{"compound": "La₄Te₃", "space_group": "Cmmm, orthorhombic", "method": "r2SCAN", "density [g/cm³]": 5.98, "energy above competing phases [meV/atom]": 99, "cohesive energy [eV/atom]": 4.69, "states at Fermi level [per eV per atom]": 0.71}
{"compound": "neodymium manganite (NdMnO₃)", "space_group": "Pnma, orthorhombic", "method": "r²SCAN+U", "density [g/cm³]": 6.80, "energy above competing phases [meV/atom]": -59}
{"compound": "Co₂In₃La₉", "space_group": "P-3m1, trigonal", "method": "r2SCAN", "density [g/cm³]": 6.50, "energy above competing phases [meV/atom]": 29, "cohesive energy [eV/atom]": 4.05, "states at Fermi level [per eV per atom]": 0.84}
{"compound": "Au₄Pd₂Pr", "space_group": "I4/mmm, tetragonal", "method": "r2SCAN", "density [g/cm³]": 14.27, "energy above competing phases [meV/atom]": 33, "states at Fermi level [per eV per atom]": 0.39}
{"compound": "Cu₅Li₇Mn₁₂O₃₂", "space_group": "R3, rhombohedral", "method": "r²SCAN+U", "density [g/cm³]": 4.69, "energy above competing phases [meV/atom]": 18, "states at Fermi level [per eV per atom]": 0.20}
{"compound": "O₆Si₂Sn", "space_group": "C2/c, monoclinic", "method": "r2SCAN", "density [g/cm³]": 4.12, "energy above competing phases [meV/atom]": 52, "cohesive energy [eV/atom]": 5.88}
{"compound": "CuRhSnS4", "space_group": "Imma", "method": "r2SCAN", "density [g/cm³]": 5.25, "energy above competing phases [meV/atom]": -62, "cohesive energy [eV/atom]": 4.08}
{"compound": "Cd₄Ge₂O₁₀", "space_group": "Imm2, orthorhombic", "method": "r2SCAN", "density [g/cm³]": 4.46, "energy above competing phases [meV/atom]": 168, "cohesive energy [eV/atom]": 3.74}
{"compound": "Sr2Ir2Ge", "space_group": "C2/c", "method": "r2SCAN", "density [g/cm³]": 9.17, "energy above competing phases [meV/atom]": -5, "cohesive energy [eV/atom]": 4.90, "states at Fermi level [per eV per atom]": 0.21}
{"compound": "CdGeLi₂", "space_group": "Fm-3m, cubic", "method": "r2SCAN", "density [g/cm³]": 5.07, "energy above competing phases [meV/atom]": 77, "states at Fermi level [per eV per atom]": 0.32}
{"compound": "Hf₆NSc", "space_group": "C2/c, monoclinic", "method": "r2SCAN", "density [g/cm³]": 11.64, "energy above competing phases [meV/atom]": 35, "cohesive energy [eV/atom]": 6.39, "states at Fermi level [per eV per atom]": 0.69}
{"compound": "CaGe₇Rh₃", "space_group": "R-3c, rhombohedral", "method": "r²SCAN+rVV10", "density [g/cm³]": 7.76, "energy above competing phases [meV/atom]": 12, "cohesive energy [eV/atom]": 4.85, "states at Fermi level [per eV per atom]": 0.24}